DFT results

1. reaction CH₃CH(CH₃)OH* → CH₃CH(CH₃)O* + H* on Ru(0001) precovered with 0.6 p-cymene per nm², 1.59 nm² cell, cymene: p-cymene: rev-vdW-DF2 (remark: this method missed its lab check on clean surfaces' barriers; any barrier to entering the layer is left out) transition-state energy relative to the gas-phase reactant -0.20 eV
2. monoclinic hafnium dioxide (P2₁/c, monoclinic), Nb–Ca complex (Nb_{Hf}–Ca_{Hf}), charge state -1: DFT (r2SCAN) mean Bader charge per atom for 2 Hf atoms lying 4.4 Å from the defect center 2.65 e, net Bader charge of one hafnium atom located 4.5 Å from the centre of the defect 2.64 e
3. C-type scandium(III) oxide, H interstitial, charge -1, C3 symmetry, local vibrational mode: the highest of 2, 2-fold degenerate: DFT (r2SCAN) Δω_harm (H→D at the defect) -348.8 1/cm, harmonic isotopic frequency ratio ω_H/ωD (D substituted for the H atom of the defect) 1.387
4. bare θ-TaN(0001), ending in Ta, surface Ta atom (bonded to H and 3 N; level with the adsorbate-free surface's top heavy atom; one of 2 alike) beside reacted hexafluoroacetylacetone (enol) (split into C5HF6O2 (on Ta) and H (on Ta)), adsorbed at an areal density of 1.12/nm²: r2SCAN on r2SCAN+rVV10 geometries (remark: the surface is metastable, as it has a lower form; other products may be lower) ground-state Bader charge of Ta 1.00 e, atoms-in-molecules (AIM) charge on Ta with the core vacancy present and its charge counted 0.30 e, max–min spread in initial-state Ta 4f7/2 chemical shifts among like atoms 0.05 eV
5. amorphous In-Ga-Zn oxide (In:Ga:Zn = 10:1:1), O atom (bonded to 4 In; 3.11 Å from the defect) at interstitial H (charge -1; as H on metal; nearest metals In at 1.8 Å, In at 2.6 Å, In at 2.9 Å, In at 3.0 Å and In at 3.1 Å): DFT (r2SCAN) (remark: such values missed their lab check; a learned potential made the glass; the structure isn't a minimum in HSE06; usually not the lowest form at this charge) ¹⁷O C_Q -2.20 MHz, quadrupolar asymmetry parameter ηQ 0.57
6. glassy In₂O₃, O atom (bonded to 3 In; 3.70 Å from the defect) at an O vacancy holding one H (charge +1; as H on metal; the missing O was bonded to 4 In; nearest metals In at 2.3 Å, In at 2.4 Å, In at 2.5 Å, In at 2.6 Å and In at 3.5 Å): DFT (r2SCAN) (remark: such values missed their lab check; a learned potential made the glass) ¹⁷O C_Q 4.67 MHz, quadrupolar asymmetry parameter ηQ 0.28
7. boron nitride (BN) (F-43m, cubic), Pd replacing B: DD-RSH-CAM nearest-neighbor Pd-N distance (charge state +2) 1.85 Å, palladium displacement from the lattice site in the +2 charge state 0.06 Å, nearest-neighbor Pd-N distance (charge state +1) 1.85 Å, palladium displacement from the lattice site in the +1 charge state 0.01 Å, nearest-neighbor Pd-N distance (charge state 0) 1.89 Å, palladium displacement from the lattice site in the 0 charge state 0.01 Å
8. Si(111), with one OH on each top Si atom, after replacing 0.9 OH per nm² by F, reaction OH(surface) + HF(g) → F(surface) + H2O(g), 1.15 nm² cell: HSE06//r2SCAN+rVV10 (remark: r2SCAN+rVV10 missed its lab check on metals) mean energy change of the reaction on going from zero to this coverage -0.34 eV
9. adsorbate-free rutile-type TiO₂(110), ordered monolayer of the phosphonic acid C11H25O3P (R-PO(OH)2 → RPO3H* + H*, R = undecyl, H* on a surface anion), 3.49 molecules per square nanometre, with 2 in the computational cell: rev-vdW-DF2 (remark: this kind of calculation missed its lab check; sensitive to the slab's thickness; such changes were mostly too negative; protons moved, so the layer isn't quite the equation's product) work function change upon coating (vacuum level shift, no band bending) -1.41 eV
10. bare (111)B face of InAs reconstructed with 2×2 periodicity, reaction Ga(C2H5)3(g) → Ga(C2H5)2* + C2H5* (dissociative adsorption) at two atoms of one trimer (bare As and bare As), surface cell area 1.92 nm²: rev-vdW-DF2//r2SCAN+rVV10 (remark: r2SCAN+rVV10 missed its lab check on barriers) Ea (relative to the adsorbed state) 1.29 eV, ETS relative to separated reactants 0.50 eV, effective energy barrier (largest climb from any state to any later state on the path) 1.29 eV
11. the gas-phase dissociative ionization e⁻ + LaH(OEt)2 → LaH(OEt)⁺ + OEt + 2 e⁻: B2GP-PLYP-D3(BJ)//ωB97X-D3(BJ) (remark: not checked against measurements; a structure keeps a stray imaginary mode) thermodynamic energy threshold E_thr at 0 K 9.87 eV
12. non-crystalline Ga-Zn oxide of metal composition Ga:Zn = 1:1, O atom (bonded to 3 Ga at 1.83 to 2.11 Å), pristine structure from quench run 7: DFT (r2SCAN) (remark: such values missed their lab check; a learned potential made the glass) ¹⁷O C_Q 5.23 MHz, quadrupolar asymmetry parameter ηQ 0.38